When Ge2STe in Cm (-1.5% uniaxial strain along [010]) is calculated with PET-OMAD-S (machine-learned potential), the average volume per atom is 23.0 A^3/atom.

When WMoN2 in P3m1 is calculated with AM05, the compression modulus is 303 GPa.

When Ga7AlP6Sb2 in Pm is calculated with DFT (PBEsol), the E_form is -0.28 eV/atom.

When Mn2Fe3PdNi4 in P4mm (ε_[110] = +1%, uniaxial) is calculated with DFT (PBE), the a is 2.659 Å, the lattice constant c is 17.41 Å, the volumetric mass density is 8.347 g/cm³, the average nearest-neighbor distance is 2.526 Å, the minimum first-shell coordination distance d_min of Fe is 2.502 Å and the longest Fe–X distance (X = first-shell neighbor) is 2.691 Å.